With r2SCAN, we obtain for a (001)-oriented surface of hafnium copper silicide Hf₃Cu₄Si₄ (space group Immm, No. 71) (HfSi₂-terminated, with Hf beneath) a work function Φ of 4.51 eV.